Calculated properties

According to PBEsol, tetragonal TaNb$_{5}$Ru$_{2}$ (I4/mmm, No. 139) (remark: without LO-TO splitting) has a top zone-centre optical mode of 246 1/cm. According to HSE06, CaRhAl5 (P4/mmm) (remark: without LO-TO splitting) has a top zone-centre optical mode of 349 1/cm. According to PBEsol, Cs3AuI2 (I4/mmm) (remark: without LO-TO splitting) has a top zone-centre optical mode of 71 1/cm. At the r2SCAN level, trigonal CsBaGaCl$_{6}$ (P312, No. 149) (remark: without LO-TO splitting) shows a top zone-centre optical mode of 272 1/cm. At the PET-OMat-S (machine-learned potential) level, rhombohedral LiNbSeO$_{6}$ (R3, No. 146) (remark: without LO-TO splitting) shows a top zone-centre optical mode of 819 1/cm. According to SevenNet-0 (machine-learned potential), tetragonal VCrNi$_{8}$ (P4/m, No. 83) (under biaxial strain of +2.4% in the (001) plane) (remark: without LO-TO splitting) has a top zone-centre optical mode of 283 1/cm. According to PBEsol, orthorhombic Al$_{3}$As$_{2}$Bi (Imm2, No. 44) (in the Al$_{3}$As$_{2}$Sb lattice) (remark: without LO-TO splitting) has a top zone-centre optical mode of 362 1/cm. At the PBEsol level, marcasite-type iron diselenide (under an applied pressure of 8 GPa) (remark: without LO-TO splitting) shows a top zone-centre optical mode of 356 1/cm. According to r2SCAN, monoclinic LiVO$_{3}$ (lithium metavanadate) (Cm, No. 8) (remark: without LO-TO splitting) has a top zone-centre optical mode of 1019 1/cm. According to PBEsol, BaAu2SiS3Se (P1) (remark: without LO-TO splitting) has a top zone-centre optical mode of 493 1/cm. At the r2SCAN level, TiSiC2 (P-4m2) (+1.6% uniaxial strain along [100]) (remark: without LO-TO splitting) shows a top zone-centre optical mode of 763 1/cm. At the PET-OMAD-S (machine-learned potential) level, orthorhombic Hf$_{2}$Zr$_{2}$CN (Cmmm, No. 65) (remark: without LO-TO splitting) shows a top zone-centre optical mode of 628 1/cm. At the PBEsol level, trigonal ZrMn$_{2}$O$_{6}$ (P$\bar{3}$1m, No. 162) (in the TiMn$_{2}$O$_{6}$ lattice) (remark: without LO-TO splitting) shows a top zone-centre optical mode of 848 1/cm. According to r²SCAN+D3(BJ)-ATM, rhombohedral CsIrTe$_{2}$ (R$\bar{3}$m, No. 166) (uniaxial strain ε = +1.5% along [0001]) (remark: without LO-TO splitting) has a top zone-centre optical mode of 175 1/cm. At the BEEF-vdW level, orthorhombic AlSBr (Pmn2$_{1}$, No. 31) (remark: without LO-TO splitting) shows a top zone-centre optical mode of 465 1/cm. According to r2SCAN, monoclinic Nb$_{10}$CoRh (C2/m, No. 12) (+3% equibiaxial strain in (100), other strain components zero) (remark: without LO-TO splitting) has a top zone-centre optical mode of 226 1/cm. According to SevenNet-0 (machine-learned potential), hexagonal CoNiP (P-62m) (remark: without LO-TO splitting) has a top zone-centre optical mode of 378 1/cm. According to PBEsol, cadmium silicon phosphide chalcopyrite (+2% equibiaxial strain in (100), other strain components zero) (remark: without LO-TO splitting) has a top zone-centre optical mode of 449 1/cm. According to SOGGA, orthorhombic PtNiGeSi (Pmm2, No. 25) (under an applied pressure of 7.5 GPa) (remark: without LO-TO splitting) has a top zone-centre optical mode of 415 1/cm. According to r2SCAN, monoclinic In$_{3}$GaAsPSb$_{2}$ (Cm, No. 8) (-1.5% equibiaxial strain in (001), other strain components zero) (remark: without LO-TO splitting) has a top zone-centre optical mode of 346 1/cm. At the MACE-MPA-0 (machine-learned potential) level, trigonal BaIrPdO$_{6}$ (P312, No. 149) (under biaxial strain of -0.8% in the (0001) plane) (remark: without LO-TO splitting) shows a top zone-centre optical mode of 612 1/cm. According to SevenNet-0 (machine-learned potential), rhombohedral Sc$_{2}$GeSnO$_{6}$ (R3, No. 146) (remark: without LO-TO splitting) has a top zone-centre optical mode of 602 1/cm. At the PBEsol level, rhombohedral InAl$_{3}$As$_{2}$Sb$_{2}$ (R3m, No. 160) (under biaxial strain of +3% in the (0001) plane) (remark: without LO-TO splitting) shows a top zone-centre optical mode of 350 1/cm. At the PET-OMAD-S (machine-learned potential) level, orthorhombic Ca$_{2}$Rh$_{2}$Mg (Immm, No. 71) (remark: without LO-TO splitting) shows a top zone-centre optical mode of 305 1/cm.